Computed values

When As1 K1 Mn2 S1 (I4mm) is calculated with DFT-r2SCAN, the net magnetic moment is 0.00 μB per atom.
We ran r2SCAN+U on Cs2TlFeF6 (cesium thallium iron fluoride) (Fm-3m) and found that its net magnetic moment is 0.00 μB per atom.
When TiPd2 intermetallic (Immm) is calculated with DFT-r2SCAN, the net magnetic moment is 0.00 μB per atom.
When ZrNbP (zirconium niobium phosphide) (P63mc) is calculated with DFT-r2SCAN, the net magnetic moment is 0.00 μB per atom.